Calculated properties

[HSE06] nitrogen on oxygen's site with extra hydrogen near the interface of amorphous SiO2 on amorphous InGaZnO4, model 2, 1.8 Å from interface 1 on the amorphous SiO2 side (remark: one site in one model; shallow levels aren't counted; the passivant doesn't stay bonded at the defect; includes a wider rearrangement of the stack; a more oxidized form may be more stable): stable charge state at the VBM of amorphous InGaZnO4 = 4 e